Calculated properties

When Hf2GeSiS2 (P-4m2) is calculated with GGA-PBEsol, the density is 8.738 g/cm³, the mean distance to the nearest neighbour is 2.598 Å, the lattice constant a is 3.538 Å, the lattice constant c is 7.922 Å and the mean distance from the S site to its 4 nearest neighbours is 2.646 Å.
When RuTa (R-3m) is calculated with GGA-PBEsol, the density is 14.89 g/cm³, the mean distance to the nearest neighbour is 2.724 Å, the lattice constant a is 2.910 Å, the lattice constant c is 12.86 Å and the mean distance from the Ta site to its 12 nearest neighbours is 2.817 Å. In experiments on RuTa (L1_0, P4/mmm), the density is 14.83 g/cm³.